Relaxed structures from a DFT study of these cases:
- an O vacancy with added 2 H near the interface of amorphous HfO2 on amorphous InGaZn4O7
- an O vacancy near the interface of amorphous HfO2 on amorphous InGaZn4O7

They can include metastable forms and reference structures, such as a clean host or a free molecule. Learned potentials proposed many of the starting structures, and made any amorphous part.

A periodic cell (Ga11H2Hf40In11O156Zn44, charge +4), relaxed in r2SCAN:
264
Lattice="11 0 0 0 11 0 0 0 26.5684" pbc="T T T"
O 4.367 8.577 0.157
O 10.955 7.144 0.603
O 2.89 6.437 0.693
In 1.486 2.527 0.778
O 9.662 9.523 0.876
Zn 0.126 10.788 0.937
O 6.731 8.908 0.969
Zn 7.315 7.049 1.087
O 6.146 5.499 1.338
O 1.178 4.464 1.402
Zn 2.812 8.358 1.433
Zn 5.824 1.791 1.465
O 1.814 9.966 1.502
O 5.165 10.951 1.534
In 7.903 10.495 1.6
O 10.825 1.561 1.911
Zn 4.408 5.965 2.005
Zn 3.302 0.069 2.085
Zn 10.096 8.035 2.141
O 7.714 1.418 2.324
O 2.54 1.892 2.501
Zn 5.45 9.082 2.518
O 8.873 4.058 2.573
Ga 9.264 2.294 2.684
O 5.306 3.211 2.657
Zn 6.89 4.261 2.663
O 8.472 7.142 2.762
Zn 1.555 5.503 2.858
O 4.161 7.708 2.919
Zn 0.901 1.632 3.599
O 7.009 9.87 3.622
O 3.317 5.312 3.666
In 3.668 3.124 3.844
O 3.934 10.546 3.937
O 0.192 6.259 3.955
O 10.182 9.059 3.99
In 9.072 5.54 4.052
Zn 8.116 8.473 4.311
Zn 5.726 0.131 4.431
O 9.931 1.782 4.418
O 2.098 8.312 4.525
O 7.128 4.72 4.594
Ga 3.508 6.999 4.682
Zn 10.097 10.855 4.811
Ga 0.354 7.889 4.853
O 1.789 3.074 5.042
O 1.202 0.24 5.11
O 4.949 1.96 5.117
Ga 2.66 9.993 5.067
Zn 6.303 3.262 5.486
Zn 1.016 4.862 5.641
O 8.242 7.033 5.615
O 5 7.364 5.706
O 10.065 4.696 5.869
Zn 6.441 6.088 5.853
Zn 9.438 2.835 6.054
Ga 1.424 1.729 6.289
O 2.369 6.094 6.257
O 9.004 10.495 6.361
O 5.944 10.738 6.429
O 0.007 7.785 6.659
Zn 4.551 1.155 6.832
O 7.66 2.329 6.776
O 5.431 4.593 6.844
O 3.265 9.574 6.778
Zn 5.213 8.899 6.864
Ga 7.58 0.434 7.016
O 10.936 2.288 7.247
In 9.442 6.288 7.194
Zn 10.081 9.341 7.444
O 2.688 1.18 7.499
Zn 3.752 5.328 7.451
Zn 1.631 7.176 7.968
O 0.488 10.634 8.132
O 7.794 5.406 8.199
Ga 2.361 10.25 8.24
In 6.552 3.644 8.414
O 5.115 2.096 8.467
O 6.003 8.371 8.631
O 7.467 0.171 8.83
Ga 0.09 1.318 8.794
O 2.71 4.279 8.841
O 0.028 5.863 8.752
O 9.224 8.122 8.82
O 3.514 6.865 8.877
Zn 3.187 2.405 9.138
O 1.67 8.743 9.271
Zn 5.561 0.572 9.518
O 3.824 10.545 9.466
In 6.686 6.506 9.607
Zn 4.194 8.533 9.634
H 9.56 3.407 9.719
Zn 0.884 4.216 9.666
O 1.277 2.146 9.925
In 7.47 9.362 9.93
O 5.44 4.865 10.025
Ga 9.98 6.792 9.956
O 9.978 0.626 10.109
In 0.028 9.674 10.334
O 7.309 3.022 10.405
O 10.086 3.62 10.504
In 3.44 5.496 10.464
Zn 8.05 1.228 10.583
O 8.539 6.14 10.892
O 3.893 2.123 11.065
O 0.219 7.458 11.214
O 6.499 7.904 11.201
O 6.48 10.994 11.169
Zn 5.549 3.273 11.337
O 9.111 9.158 11.286
Zn 10.698 1.888 11.541
Zn 8.478 4.274 11.493
In 3.474 0.013 11.568
O 1.731 4.653 11.571
O 3.951 8.884 11.619
O 1.476 10.227 11.824
H 10.707 7.454 12.044
Zn 2.132 8.314 12.024
Zn 2.383 2.835 12.08
O 3.954 6.302 12.326
O 8.936 1.401 12.427
Zn 8.184 7.453 12.451
Ga 5.12 7.75 12.616
Zn 8.932 10.461 12.655
O 0.938 1.842 12.982
Zn 6.298 0.088 13.118
Zn 0.878 5.531 13.099
O 5.324 3.885 13.168
O 4.365 0.489 13.407
O 8.408 4.143 13.416
O 1.523 7.325 13.535
O 6.579 6.982 13.557
O 9.628 6.745 13.683
Zn 3.784 5.001 13.772
Zn 0.997 10.934 13.755
Zn 6.665 5.024 13.898
O 10.3 9.946 13.943
Ga 8.443 2.352 13.995
O 7.489 9.816 13.971
O 6.703 1.784 14.104
O 2.982 3.094 14.079
Zn 10.799 8.126 14.375
O 0.084 4.414 14.49
O 4.628 8.36 14.477
Hf 4.876 2.308 14.705
O 2.216 9.767 14.819
Hf 1.161 2.721 14.944
Zn 4.132 10.275 14.982
O 9.588 1.59 15.235
Hf 9.364 5.325 15.232
Hf 2.63 7.742 15.294
O 3.116 5.777 15.411
Hf 8.885 10.264 15.496
O 1.145 0.905 15.634
O 7.351 5.844 15.605
Hf 6.564 7.77 15.554
O 5.081 3.845 15.976
O 8.49 8.338 16.045
O 4.766 0.803 16.109
O 8.332 3.732 16.073
O 0.757 7.718 16.058
O 7.677 0.461 16.557
O 1.945 3.356 16.705
O 10.455 9.869 16.669
O 5.427 6.643 16.924
O 5.901 9.192 16.887
Hf 1.476 10.307 16.907
O 9.849 5.995 17.03
O 3.071 8.839 16.997
Hf 8.88 2.106 17.194
Hf 3.405 4.735 17.186
Hf 6.694 4.675 17.33
Hf 10.353 7.912 17.559
Hf 5.931 0.13 17.678
O 10.324 3.501 18.023
O 2.071 0.729 18.121
O 7.319 2.871 18.237
Hf 4.544 7.975 18.158
O 10.249 0.976 18.271
O 3.054 6.361 18.362
Hf 0.987 2.321 18.489
O 4.956 4.318 18.451
O 7.727 5.791 18.648
O 0.752 9.171 18.603
O 8.93 8.646 18.906
O 4.777 9.931 18.934
O 7.507 0.285 19.036
O 2.36 3.893 19.125
Hf 9.601 5.105 19.145
O 5.186 1.543 19.205
O 0.214 6.654 19.15
Hf 9.349 10.633 19.587
O 5.676 7.46 19.814
Hf 4.245 3.29 20.064
Hf 1.815 5.679 20.137
Hf 7.233 2.021 20.317
O 8.685 3.63 20.334
Hf 7.715 7.735 20.289
O 0.655 2.051 20.467
Hf 1.198 8.909 20.496
Hf 4.43 0.034 20.553
O 2.472 10.417 20.644
O 9.003 1.148 20.843
O 10.951 4.686 20.751
O 2.714 7.546 20.762
O 8.96 6.382 20.914
O 10.881 10.38 21.01
O 3.396 1.755 21.127
O 5.943 3.476 21.078
O 3.538 4.936 21.227
O 8.366 9.527 21.259
O 6.202 0.561 21.456
Hf 10.031 2.768 21.556
Hf 4.731 7.383 21.689
O 4.766 9.456 21.844
Hf 1.637 0.866 21.855
O 10.981 7.922 22.025
O 6.752 7.981 22.163
O 1.404 5.849 22.352
Hf 10.182 5.91 22.478
O 7.867 2.553 22.653
O 5.758 5.891 22.661
Hf 6.622 10.034 22.713
O 1.677 3.068 22.848
Hf 9.957 9.867 22.859
O 10.858 1.129 22.951
Hf 6.538 4.064 22.98
O 1.519 9.67 22.965
Hf 2.883 4.522 23.148
O 10.293 3.939 23.207
O 3.633 7.365 23.398
Hf 1.589 7.647 23.431
O 8.28 5.479 23.455
O 8.321 10.879 23.539
O 4.615 3.441 23.608
O 2.538 0.871 23.718
O 8.891 8.242 23.765
Hf 7.117 7.079 24.103
O 5.729 0.581 24.235
Hf 0.456 2.467 24.494
O 10.987 6.719 24.514
O 6.088 8.893 24.508
Hf 7.749 1.471 24.65
Hf 4.095 1.835 24.85
O 2.466 5.666 24.816
O 10.763 9.727 24.79
Zn 9.09 4.141 24.899
O 7.153 3.542 24.973
Hf 1.857 10.402 24.955
O 9.522 2.081 25.141
O 5.614 6.11 25.278
O 2.132 8.39 25.271
O 2.368 2.93 25.464
Hf 3.909 7.122 25.483
Hf 9.855 8.116 25.642
O 10.944 4.121 25.708
O 3.657 0.008 25.816
O 8.197 7.018 25.916
O 0.856 0.891 25.995
Hf 5.547 10.145 26.074
O 7.278 0.331 26.299
Zn 5.884 4.376 26.259
Hf 1.036 5.678 26.311
O 5.06 2.599 26.419

A periodic cell (Ga11H2Hf40In11O156Zn44, charge +4), relaxed in r2SCAN:
264
Lattice="11 0 0 0 11 0 0 0 26.5684" pbc="T T T"
O 4.344 8.596 0.132
O 10.94 7.158 0.606
O 2.864 6.455 0.688
In 1.438 2.564 0.754
O 9.64 9.533 0.873
Zn 0.092 10.811 0.936
O 6.697 8.904 0.974
Zn 7.284 7.057 1.088
Zn 5.837 1.817 1.428
O 1.142 4.492 1.397
O 6.125 5.506 1.363
Zn 2.772 8.388 1.377
O 1.789 9.999 1.502
O 5.186 10.983 1.463
In 7.876 10.497 1.591
Zn 3.307 0.136 1.947
O 10.789 1.586 1.915
Zn 4.387 6.01 1.985
Zn 10.048 8.04 2.121
O 7.69 1.422 2.336
O 2.519 1.926 2.47
Zn 5.394 9.145 2.518
O 8.843 4.073 2.619
Ga 9.232 2.307 2.709
O 5.303 3.184 2.666
Zn 6.857 4.263 2.695
Zn 1.552 5.532 2.836
O 8.457 7.134 2.793
O 4.096 7.748 2.904
Zn 0.882 1.676 3.579
O 7.008 9.881 3.598
O 3.314 5.338 3.653
In 3.651 3.143 3.827
O 4.006 10.581 3.782
O 0.212 6.266 3.996
O 10.157 9.097 3.966
In 9.038 5.544 4.103
Zn 8.085 8.476 4.304
Zn 5.771 0.24 4.377
O 9.907 1.81 4.442
O 7.071 4.713 4.628
Ga 3.494 7.035 4.651
O 2.105 8.379 4.682
Ga 0.328 7.944 4.822
Zn 10.103 10.881 4.817
Ga 2.717 10.109 4.933
O 1.732 3.118 5.014
O 1.223 0.293 5.083
O 4.888 2.028 5.172
Zn 6.269 3.286 5.626
Zn 0.949 4.899 5.597
O 8.171 7.045 5.655
O 4.969 7.432 5.679
Zn 6.364 6.13 5.772
O 10.004 4.731 5.927
Zn 9.442 2.847 6.101
O 2.397 6.032 6.236
Ga 1.399 1.792 6.278
O 6.13 10.822 6.309
O 9.163 10.601 6.468
O 10.916 7.795 6.604
O 3.554 10.084 6.592
Zn 5.307 9.037 6.72
Zn 4.508 1.04 6.816
O 7.683 2.388 6.879
O 5.53 4.699 7
Ga 7.673 0.477 7.07
O 10.898 2.193 7.292
In 9.345 6.331 7.278
Zn 3.72 5.251 7.485
Zn 10.14 9.363 7.537
O 2.578 1.27 7.561
Zn 1.547 7.128 7.679
Ga 2.469 10.319 8.127
O 5.123 2.027 8.437
O 5.951 8.548 8.506
O 0.57 10.493 8.475
In 6.568 3.575 8.559
O 7.823 5.455 8.556
O 2.263 8.561 8.648
O 0.086 5.858 8.658
O 9.268 8.098 8.824
O 7.496 0.109 8.863
Ga 0.17 1.279 8.865
O 2.683 4.252 8.857
O 4.032 6.632 9.01
Zn 3.226 2.376 9.188
In 6.114 6.514 9.252
Zn 5.593 0.487 9.487
Zn 4.035 8.549 9.525
O 3.797 10.648 9.479
Zn 0.852 4.197 9.649
H 9.523 3.243 9.698
Ga 10.323 6.948 9.949
In 7.456 9.224 9.897
O 1.306 2.144 10.006
H 8.418 5.799 9.968
O 5.433 4.652 10.138
O 9.963 0.648 10.164
O 10.079 3.523 10.438
O 7.349 2.923 10.493
Zn 8.024 1.111 10.635
In 3.444 5.344 10.557
In 10.975 9.793 10.561
O 8.922 6.015 10.835
O 0.545 7.819 10.916
O 6.534 7.634 11.018
O 3.882 2.14 11.132
O 6.449 10.885 11.196
O 9.018 9.085 11.349
Zn 5.574 3.186 11.461
Zn 8.555 4.129 11.545
In 3.537 0.005 11.582
Zn 10.644 1.886 11.606
O 1.617 4.674 11.576
O 3.988 8.842 11.559
O 1.558 10.272 11.869
Zn 2.161 8.264 11.986
Zn 2.302 2.828 12.065
Zn 8.278 7.364 12.336
O 3.965 6.254 12.358
O 8.899 1.343 12.488
Ga 5.167 7.687 12.52
Zn 8.821 10.393 12.714
O 0.89 1.853 13.021
Zn 0.632 5.607 13.047
Zn 6.273 0.06 13.157
O 5.332 3.888 13.256
O 4.36 0.475 13.444
O 8.406 4.107 13.435
O 6.67 7.034 13.478
O 1.529 7.305 13.51
O 9.694 6.623 13.624
Zn 3.751 4.99 13.821
Zn 1.01 10.936 13.775
Zn 6.677 5.069 13.866
O 10.287 9.944 13.93
Ga 8.412 2.323 14.047
O 6.674 1.762 14.129
O 2.972 3.089 14.084
O 7.433 9.797 14.075
Zn 10.792 8.105 14.249
O 4.639 8.315 14.438
O 0.059 4.386 14.528
Hf 4.852 2.306 14.741
O 2.226 9.775 14.834
Hf 1.161 2.729 14.96
Zn 4.157 10.228 14.996
Hf 2.612 7.725 15.244
O 9.562 1.565 15.277
Hf 9.36 5.3 15.263
O 3.108 5.774 15.463
Hf 6.594 7.807 15.505
Hf 8.915 10.276 15.528
O 7.345 5.858 15.571
O 1.131 0.908 15.653
O 5.055 3.824 16.038
O 0.724 7.712 16.001
O 8.534 8.321 16.035
O 4.745 0.788 16.132
O 8.303 3.727 16.087
O 7.675 0.449 16.587
O 1.943 3.344 16.732
O 10.471 9.88 16.696
O 5.462 6.645 16.919
O 5.905 9.193 16.861
Hf 1.498 10.294 16.897
O 3.077 8.802 16.971
O 9.839 5.978 17.056
Hf 8.858 2.107 17.231
Hf 3.395 4.725 17.22
Hf 6.674 4.703 17.338
Hf 10.372 7.902 17.537
Hf 5.92 0.123 17.678
O 10.316 3.494 18.033
O 2.074 0.709 18.132
Hf 4.548 7.959 18.131
O 10.234 0.974 18.29
O 7.308 2.897 18.265
O 3.059 6.358 18.404
Hf 0.984 2.3 18.482
O 4.958 4.344 18.491
O 0.802 9.123 18.576
O 7.721 5.82 18.671
O 8.942 8.639 18.901
O 4.778 9.915 18.927
O 7.493 0.302 19.05
O 2.358 3.88 19.141
O 5.172 1.541 19.212
Hf 9.6 5.104 19.152
O 0.214 6.643 19.158
Hf 9.322 10.629 19.59
O 5.657 7.445 19.81
Hf 4.238 3.279 20.075
Hf 1.812 5.669 20.149
Hf 7.226 2.025 20.338
Hf 7.707 7.699 20.254
O 8.682 3.629 20.352
Hf 4.425 0.019 20.548
O 0.658 2.032 20.462
Hf 1.185 8.892 20.478
O 2.469 10.392 20.652
O 10.95 4.673 20.754
O 2.684 7.532 20.817
O 8.997 1.145 20.858
O 8.961 6.372 20.918
O 10.871 10.362 20.992
O 3.392 1.736 21.139
O 5.932 3.477 21.092
O 8.346 9.516 21.25
O 3.526 4.923 21.251
O 6.192 0.551 21.462
Hf 10.046 2.761 21.545
Hf 4.725 7.366 21.685
O 4.775 9.436 21.829
Hf 1.634 0.847 21.854
O 10.971 7.913 22.025
O 6.757 7.944 22.141
O 1.385 5.831 22.371
Hf 10.172 5.902 22.483
O 7.834 2.539 22.663
O 5.734 5.886 22.695
Hf 6.642 9.998 22.675
O 1.644 3.047 22.825
O 10.846 1.11 22.948
Hf 9.96 9.863 22.852
Hf 6.517 4.058 22.993
O 1.481 9.678 22.973
O 10.275 3.927 23.208
Hf 2.854 4.494 23.159
O 3.635 7.404 23.408
Hf 1.59 7.645 23.415
O 8.27 5.472 23.464
O 8.313 10.869 23.526
O 4.595 3.433 23.609
O 2.525 0.864 23.724
O 8.884 8.238 23.76
Hf 7.11 7.074 24.103
O 5.705 0.59 24.26
Hf 0.431 2.463 24.48
O 10.977 6.724 24.517
O 6.098 8.894 24.485
Hf 7.738 1.463 24.626
O 2.46 5.676 24.81
O 10.735 9.749 24.8
Hf 4.076 1.834 24.854
Zn 9.071 4.135 24.904
O 7.133 3.538 24.985
Hf 1.827 10.404 24.959
O 9.504 2.083 25.139
O 5.608 6.124 25.304
O 2.098 8.391 25.271
O 2.34 2.95 25.433
Hf 3.899 7.129 25.47
Hf 9.841 8.125 25.634
O 10.93 4.125 25.71
O 3.626 0.019 25.836
O 8.186 7.026 25.925
O 0.837 0.908 26.001
Hf 5.543 10.156 26.044
O 7.287 0.324 26.283
Zn 5.867 4.388 26.267
Hf 1.016 5.698 26.293
O 5.015 2.633 26.424

A periodic cell (Ga11Hf40In11O156Zn44, charge +2), relaxed in r2SCAN:
262
Lattice="11 0 0 0 11 0 0 0 26.5684" pbc="T T T"
O 4.377 8.571 0.259
O 10.969 7.107 0.569
O 2.946 6.412 0.697
In 1.352 2.511 0.845
O 9.686 9.476 0.844
O 6.725 8.935 1.002
Zn 0.16 10.729 1.026
Zn 7.299 7.068 1.103
O 6.153 5.499 1.31
Zn 5.781 1.839 1.541
O 1.169 4.472 1.484
Zn 2.849 8.305 1.54
O 1.85 9.919 1.533
O 5.142 10.998 1.534
In 7.948 10.496 1.61
O 10.754 1.529 2.004
Zn 4.389 5.859 2.048
Zn 3.285 0.071 2.158
Zn 10.11 7.935 2.169
O 7.697 1.43 2.324
O 2.517 1.89 2.519
O 5.182 3.334 2.607
Zn 5.464 9.059 2.592
O 8.818 4.066 2.679
Zn 6.834 4.304 2.717
Ga 9.215 2.305 2.832
O 8.4 7.201 2.764
Zn 1.443 5.48 3.004
O 4.207 7.637 2.973
O 7.006 9.918 3.606
Zn 0.889 1.679 3.657
O 3.237 5.301 3.715
O 0.033 6.51 3.716
In 3.607 3.124 3.903
O 10.159 9.176 3.934
O 3.97 10.483 3.957
In 8.984 5.636 4.098
Zn 5.74 0.155 4.442
Zn 8.163 8.61 4.387
O 2.115 8.328 4.549
O 9.899 1.851 4.572
O 7.035 4.81 4.639
Ga 3.487 6.984 4.733
Ga 0.329 8.002 4.798
Zn 10.134 10.895 4.925
O 1.218 0.255 5.006
O 5.011 1.983 5.05
O 1.692 3.042 5.077
Ga 2.667 10.023 5.124
Zn 6.307 3.308 5.52
O 8.177 7.12 5.607
Zn 0.996 4.76 5.848
O 4.914 7.36 5.842
O 10.04 4.858 5.866
Zn 6.409 6.116 6.045
Zn 9.464 2.998 6.204
O 2.301 6.09 6.288
O 8.938 10.362 6.337
Ga 1.249 1.66 6.4
O 5.941 10.771 6.434
O 10.984 7.925 6.588
Zn 4.616 1.234 6.81
O 7.679 2.354 6.791
O 5.275 4.538 6.871
Zn 5.097 8.973 6.927
O 3.173 9.706 6.871
Ga 7.611 0.421 6.996
In 9.372 6.533 7.224
O 2.794 1.38 7.349
O 0.367 0.292 7.517
O 0.092 2.826 7.504
Zn 3.656 5.378 7.533
Zn 10.329 9.553 7.581
Zn 1.555 7.424 7.903
O 7.602 5.525 7.993
Ga 2.26 10.694 8.304
In 6.501 3.664 8.421
O 5.127 2.081 8.524
O 10.965 6.035 8.63
O 5.976 8.37 8.645
O 7.51 0.175 8.808
O 9.224 8.189 8.818
O 2.531 4.255 8.938
O 3.249 6.985 8.947
O 1.154 9.224 8.869
Ga 0.021 1.515 8.968
Zn 0.564 4.242 9.016
Zn 3.19 2.415 9.167
O 3.863 10.523 9.436
Zn 5.594 0.517 9.517
In 6.704 6.487 9.622
Zn 4.22 8.571 9.63
O 1.693 1.111 9.75
In 7.567 9.348 9.899
O 5.313 4.927 9.978
Ga 10.15 6.974 10.043
O 10.019 0.474 10.15
O 10.414 3.193 10.224
O 7.303 3.066 10.367
Zn 8.082 1.256 10.521
In 3.231 5.535 10.505
In 0.09 9.655 10.651
O 8.69 6.065 10.758
O 3.857 2.239 11.106
O 0.525 7.553 11.102
O 6.567 10.993 11.141
Zn 8.804 4.143 11.185
O 6.6 7.872 11.182
Zn 5.538 3.376 11.325
O 9.115 9.068 11.375
In 3.324 0.104 11.468
Zn 10.665 1.837 11.633
O 4.003 8.979 11.61
O 1.909 4.75 12.055
Zn 2.249 8.172 12.094
O 1.525 10.162 12.101
O 3.961 6.452 12.245
Zn 2.423 2.869 12.256
O 8.914 1.379 12.409
Zn 8.305 7.36 12.398
Ga 5.19 7.813 12.549
Zn 8.88 10.44 12.701
O 0.921 1.852 13.019
Zn 6.27 0.166 13.059
Zn 0.539 5.723 13.13
O 5.162 3.949 13.164
O 8.373 4.197 13.185
O 4.318 0.527 13.333
O 6.598 6.989 13.529
Zn 3.478 5.072 13.589
O 9.757 6.665 13.581
Zn 6.652 5.007 13.736
O 1.611 7.382 13.697
Ga 8.452 2.472 13.875
O 7.411 9.825 13.882
Zn 0.928 10.905 13.909
O 6.706 1.891 14.03
O 10.171 9.946 14.081
O 2.893 3.049 14.24
Zn 10.835 8.152 14.277
O 4.577 8.373 14.522
Hf 4.816 2.317 14.619
O 10.96 4.607 14.73
Hf 0.902 2.794 14.947
Zn 4.063 10.313 14.875
O 9.815 2.101 15.089
O 2.184 9.778 15.084
Hf 9.242 5.617 15.421
O 3.136 5.729 15.412
Hf 6.357 7.649 15.537
Hf 2.602 7.706 15.481
O 7.037 5.692 15.643
Hf 8.588 9.841 15.587
O 1.022 0.938 15.689
O 8.57 7.76 15.74
O 4.874 0.742 16.009
O 5.039 3.704 16.054
O 0.662 7.555 16.07
O 8.4 3.877 16.198
O 7.894 0.593 16.358
O 6.67 9.387 16.541
O 10.28 9.704 16.686
O 1.798 3.326 16.759
Hf 9.061 2.124 17.042
O 5.101 6.996 16.971
Hf 1.308 10.416 16.988
Hf 3.354 4.558 17.067
Hf 6.666 4.446 17.349
O 9.864 5.929 17.337
O 2.767 8.771 17.317
Hf 6.138 0.112 17.504
Hf 10.468 7.837 17.675
O 2.187 0.741 18.138
O 10.421 0.903 18.13
O 7.394 2.688 18.171
O 10.328 3.425 18.166
O 2.875 6.118 18.277
Hf 1.034 2.288 18.528
O 4.907 4.256 18.467
Hf 4.147 7.822 18.477
O 7.585 5.61 18.691
O 8.812 8.51 18.73
O 4.933 9.822 18.669
O 0.414 9.43 18.77
O 7.652 0.144 18.921
O 5.264 1.473 19.14
O 2.387 3.743 19.235
Hf 9.447 4.964 19.22
O 0.486 6.973 19.384
Hf 9.522 10.486 19.469
O 5.707 7.426 19.835
Hf 4.293 3.189 20.073
Hf 1.894 5.576 20.112
Hf 7.286 1.848 20.23
Hf 7.735 7.719 20.249
Hf 4.45 10.911 20.327
O 8.639 3.515 20.387
O 2.985 7.543 20.422
O 0.717 1.966 20.529
Hf 1.193 8.73 20.476
O 2.518 10.257 20.461
O 9.091 1.023 20.741
O 10.967 4.675 20.696
O 8.999 6.347 20.876
O 3.443 1.576 21.093
O 5.999 3.319 21.085
O 8.649 9.35 21.099
O 0.025 10.329 21.094
O 3.664 4.97 21.157
O 6.222 0.417 21.332
Hf 10.062 2.633 21.568
Hf 4.81 7.368 21.683
Hf 1.69 0.64 21.799
O 4.689 9.44 21.802
O 0.002 7.94 22.109
O 6.769 8.083 22.184
O 1.49 5.959 22.256
Hf 10.263 5.858 22.435
O 5.878 5.857 22.612
O 7.952 2.439 22.667
Hf 9.863 9.796 22.781
O 10.926 1.142 22.911
Hf 6.651 3.999 22.94
O 1.83 9.63 22.948
Hf 6.356 10.113 22.857
O 1.883 3.32 23.019
Hf 3.115 4.739 23.146
O 10.386 3.897 23.16
O 3.615 7.197 23.33
O 8.35 5.443 23.433
Hf 1.574 7.662 23.523
O 8.227 10.79 23.459
O 4.721 3.469 23.639
O 2.387 0.988 23.764
O 8.882 8.2 23.775
Hf 7.148 7.053 24.068
O 5.707 0.555 24.208
Hf 0.639 2.444 24.441
O 10.998 6.647 24.521
Hf 7.842 1.433 24.649
O 5.911 8.796 24.565
O 10.868 9.582 24.65
Hf 4.075 1.904 24.89
O 7.255 3.504 24.945
Zn 9.208 4.071 24.865
O 2.502 5.688 24.867
Hf 1.887 10.404 24.971
O 9.62 2.014 25.059
O 5.627 6.061 25.231
O 2.232 8.398 25.301
Hf 3.973 7.154 25.514
Hf 9.865 8.079 25.645
O 2.436 2.868 25.654
O 0.034 4.036 25.731
O 3.682 0.01 25.763
O 8.178 7.025 25.913
O 0.85 0.826 26.041
Zn 5.972 4.367 26.235
Hf 5.538 10.136 26.163
O 7.329 0.259 26.259
O 5.186 2.565 26.382
Hf 1.091 5.635 26.365
